First-principles data

When electrons in CdHgO₂ (space group R-3m) is calculated with HSE06 + spin-orbit coupling, the 600 K Seebeck coefficient when doped to 1e+18 carriers per cubic centimeter is -457 μV K⁻¹, the 600 K Seebeck coefficient when doped to 1e+19 carriers per cubic centimeter is -263 μV K⁻¹ and the 600 K Seebeck coefficient when doped to 1e+20 carriers per cubic centimeter is -100 μV K⁻¹.